Simulation summary

Compound  Space group  Functional  Result
Ba2AuTe2F2  P-4m2  r2SCAN+rVV10  Au-site V<sub>zz</sub> 5.49 ×10²¹ V/m²; asymmetry parameter of the electric field gradient at Au 0.00
SnPtCe  Pnma  r²SCAN  Pt-site V<sub>zz</sub> 13.6 ×10²¹ V/m²; asymmetry parameter of the electric field gradient at Pt 0.47
AlGa<sub>2</sub>Ca<sub>8</sub>  C2/m  r²SCAN  Ga-site V<sub>zz</sub> -3.74 ×10²¹ V/m²; asymmetry parameter of the electric field gradient at Ga 0.69; size of the Ga NMR quadrupolar coupling C<sub>Q</sub> 15.5 MHz; maximum gallium nuclear quadrupole resonance (NQR) frequency 8.33 MHz; Al-site V<sub>zz</sub> 1.07 ×10²¹ V/m²; asymmetry parameter of the electric field gradient at Al 0.37
GaInBa<sub>3</sub>  C2/m  r²SCAN  In-site V<sub>zz</sub> -13.2 ×10²¹ V/m²; asymmetry parameter of the electric field gradient at In 0.43; size of the In NMR quadrupolar coupling C<sub>Q</sub> 246 MHz; maximum indium nuclear quadrupole resonance (NQR) frequency 40.4 MHz; Ga-site V<sub>zz</sub> -1.02 ×10²¹ V/m²; asymmetry parameter of the electric field gradient at Ga 0.74
Zn<sub>5</sub>IrMg<sub>6</sub>  P2/m  r²SCAN  Ir-site V<sub>zz</sub> -7.04 ×10²¹ V/m²; asymmetry parameter of the electric field gradient at Ir 0.50; size of the Ir NMR quadrupolar coupling C<sub>Q</sub> 139 MHz; maximum iridium nuclear quadrupole resonance (NQR) frequency 72.3 MHz
Ca2AgAu2  P4/mbm  r²SCAN  Au-site V<sub>zz</sub> 18.9 ×10²¹ V/m²; asymmetry parameter of the electric field gradient at Au 0.21; size of the Au NMR quadrupolar coupling C<sub>Q</sub> 250 MHz; maximum gold nuclear quadrupole resonance (NQR) frequency 126 MHz
HgCsF<sub>5</sub>  Imma  r²SCAN  Hg-site V<sub>zz</sub> -28.5 ×10²¹ V/m²; asymmetry parameter of the electric field gradient at Hg 0.05
Cu<sub>5</sub>Pt<sub>2</sub>B  Pbam  r²SCAN  Pt-site V<sub>zz</sub> -13.4 ×10²¹ V/m²; asymmetry parameter of the electric field gradient at Pt 0.52
Rh8AuB5  C2/m  r²SCAN  Au-site V<sub>zz</sub> -3.62 ×10²¹ V/m²; asymmetry parameter of the electric field gradient at Au 0.19; size of the Au NMR quadrupolar coupling C<sub>Q</sub> 47.8 MHz; maximum gold nuclear quadrupole resonance (NQR) frequency 24.1 MHz
HgSb<sub>2</sub>I<sub>6</sub>  P-31m  r2SCAN+rVV10  Hg-site V<sub>zz</sub> -3.71 ×10²¹ V/m²; asymmetry parameter of the electric field gradient at Hg 0.01; size of the Hg NMR quadrupolar coupling C<sub>Q</sub> 34.7 MHz; maximum mercury nuclear quadrupole resonance (NQR) frequency 17.3 MHz
Bi<sub>2</sub>PtZr<sub>6</sub>  P-62m  r²SCAN  Pt-site V<sub>zz</sub> 30.0 ×10²¹ V/m²; asymmetry parameter of the electric field gradient at Pt 0.00; Bi-site V<sub>zz</sub> 4.24 ×10²¹ V/m²; size of the Bi NMR quadrupolar coupling C<sub>Q</sub> 43.3 MHz; maximum bismuth nuclear quadrupole resonance (NQR) frequency 7.21 MHz
Ga<sub>2</sub>IrRhLi<sub>4</sub>  P-4m2  r²SCAN  Ir-site V<sub>zz</sub> -0.48 ×10²¹ V/m²; asymmetry parameter of the electric field gradient at Ir 0.00; size of the Ir NMR quadrupolar coupling C<sub>Q</sub> 9.40 MHz; maximum iridium nuclear quadrupole resonance (NQR) frequency 4.70 MHz
ZnAuPtMn  P4mm  r²SCAN  Au-site V<sub>zz</sub> 6.32 ×10²¹ V/m²; asymmetry parameter of the electric field gradient at Au 0.00; size of the Au NMR quadrupolar coupling C<sub>Q</sub> 83.7 MHz; maximum gold nuclear quadrupole resonance (NQR) frequency 41.8 MHz
Ni<sub>6</sub>CoFe<sub>2</sub>Y<sub>3</sub>  R-3m  r²SCAN  Fe-site V<sub>zz</sub> -6.09 ×10²¹ V/m²; asymmetry parameter of the electric field gradient at Fe 0.00; Co-site V<sub>zz</sub> 2.91 ×10²¹ V/m²; asymmetry parameter of the electric field gradient at Co 0.00; size of the Co NMR quadrupolar coupling C<sub>Q</sub> 29.6 MHz; maximum cobalt nuclear quadrupole resonance (NQR) frequency 6.33 MHz
Ca8PdAu2  Cm  r²SCAN  Au-site V<sub>zz</sub> -17.1 ×10²¹ V/m²; asymmetry parameter of the electric field gradient at Au 0.42
PbIr<sub>2</sub>Y<sub>5</sub>  I4/mcm  r²SCAN  Ir-site V<sub>zz</sub> -12.4 ×10²¹ V/m²; asymmetry parameter of the electric field gradient at Ir 0.37; size of the Ir NMR quadrupolar coupling C<sub>Q</sub> 244 MHz; maximum iridium nuclear quadrupole resonance (NQR) frequency 125 MHz; Pb-site V<sub>zz</sub> -7.12 ×10²¹ V/m²; asymmetry parameter of the electric field gradient at Pb 0.00
Pt<sub>4</sub>Pd<sub>4</sub>Ir  I4/mmm  r²SCAN  Ir-site V<sub>zz</sub> -0.93 ×10²¹ V/m²; asymmetry parameter of the electric field gradient at Ir 0.00; size of the Ir NMR quadrupolar coupling C<sub>Q</sub> 18.3 MHz; maximum iridium nuclear quadrupole resonance (NQR) frequency 9.15 MHz; asymmetry parameter of the electric field gradient at Pd 0.50
Ni<sub>12</sub>CoSb<sub>3</sub>  P4/mmm  r²SCAN  Co-site V<sub>zz</sub> -1.54 ×10²¹ V/m²; size of the Co NMR quadrupolar coupling C<sub>Q</sub> 15.7 MHz; maximum cobalt nuclear quadrupole resonance (NQR) frequency 3.35 MHz
GaPtCaSr  Amm2  r²SCAN  Pt-site V<sub>zz</sub> 23.0 ×10²¹ V/m²; asymmetry parameter of the electric field gradient at Pt 0.67
Zn<sub>2</sub>AuY<sub>3</sub>  P4/mmm  r²SCAN  Au-site V<sub>zz</sub> -8.74 ×10²¹ V/m²; asymmetry parameter of the electric field gradient at Au 0.00; size of the Au NMR quadrupolar coupling C<sub>Q</sub> 116 MHz; maximum gold nuclear quadrupole resonance (NQR) frequency 57.8 MHz
AuBaSi  P-6m2  r²SCAN  Au-site V<sub>zz</sub> 29.5 ×10²¹ V/m²; asymmetry parameter of the electric field gradient at Au 0.00
Ga<sub>4</sub>Ir<sub>2</sub>La<sub>3</sub>  C2/m  r²SCAN  Ir-site V<sub>zz</sub> 11.6 ×10²¹ V/m²; asymmetry parameter of the electric field gradient at Ir 0.38; size of the Ir NMR quadrupolar coupling C<sub>Q</sub> 229 MHz; maximum iridium nuclear quadrupole resonance (NQR) frequency 117 MHz
Au<sub>2</sub>Mg<sub>2</sub>SrGe<sub>2</sub>  R-3m  r²SCAN  Au-site V<sub>zz</sub> 21.3 ×10²¹ V/m²; asymmetry parameter of the electric field gradient at Au 0.00; size of the Au NMR quadrupolar coupling C<sub>Q</sub> 282 MHz; maximum gold nuclear quadrupole resonance (NQR) frequency 141 MHz
IrTlRbF<sub>6</sub>  P-31c  r²SCAN  Tl-site V<sub>zz</sub> 10.1 ×10²¹ V/m²